{"compound": "reaction Al(acac)Cl2* → Al(acac)Cl* + Cl* on Al-terminated Ni2Al3(10-11)", "system": "acac: acetylacetonate", "method": "rev-vdW-DF2", "r(Al···Cl) of the scissile bond in the transition structure [Å]": 3.22, "magnitude of the TS imaginary frequency with the slab atoms held fixed [cm-1]": 45, "transition-state net Bader charge of the adsorbate [e]": -2.54, "ZPE difference between transition state and initial state [eV]": -0.01}
{"compound": "AlHCl2* → AlHCl* + Cl*, Al/Cu-terminated η2-CuAl(001), axes b < c < a", "method": "rev-vdW-DF2", "r(Al···Cl) of the scissile bond in the transition structure [Å]": 3.31, "magnitude of the TS imaginary frequency with the slab atoms held fixed [cm-1]": 78, "transition-state net Bader charge of the adsorbate [e]": -1.42, "ZPE difference between transition state and initial state [eV]": 0.00}